First-principles data

1. otherwise H-covered Si(001)-2×1 with unrebonded SB steps, reaction SiH2Cl* + H* → SiH2* + HCl(g) (elimination from an adsorbed fragment; the group's Cl leaves with the other site's H) at two neighbouring atoms of a step's edge (Si-SiH2Cl and Si-H), 4.73 nm² cell: transition-state theory on HSE06-D3(BJ)//r2SCAN+rVV10 with a CCSD(T) cluster correction (remark: not checked against measurements; a lower path may exist; the products lie above the transition state) log10[k(400 °C)/s⁻¹] -11.2, log10[k(600 °C)/s⁻¹] -5.7, log10[k(800 °C)/s⁻¹] -2.2, log10[k(1000 °C)/s⁻¹] 0.2
2. clean (110) surface of tungsten, reaction [CH2O]* + Ru(EtCp)2 → EtCp* + [CH2O]Ru(EtCp)* (Ru(EtCp)2 = bis(ethylcyclopentadienyl)ruthenium) at a full inhibitor layer of trimethoxy(propyl)silane (bound by Si(nPr)(OMe)3 → SiC5H13O2* + CH2O* + ½ H2; 2.0 per nm²), 1.48 nm² of surface per supercell: optB88-vdW//r2SCAN+rVV10 (remark: not checked against measurements; from a constrained structure, not a true saddle) transition-state level, with the zero of energy at the separated reactants 4.67 eV, activation energy E_a referenced to the adsorbed state 5.97 eV
3. Rh2Si (No. 62), (001) facet, outer planes as cut: Rh/Si/Rh/Rh at depths of 0.0/0.7/0.9/2.0 Å, axes: 5.5 × 3.9 × 7.4 Å: r2SCAN+rVV10//rev-vdW-DF2 (remark: not checked against measurements) surface formation energy 2.6 J m-2
4. a-SiO2 (4.1 OH/nm²), surface O atom (bonded to H and Si; donating an H bond to O; level with the surface's top heavy atom; one of 2 alike): r2SCAN+rVV10 (remark: one small patch, and a learned potential made the glass; the surface is metastable, as it has a lower form) O-H bond distance 0.98 Å, O-Si bond distance 1.59 Å, d(H···O) of the donated H-bond 1.68 Å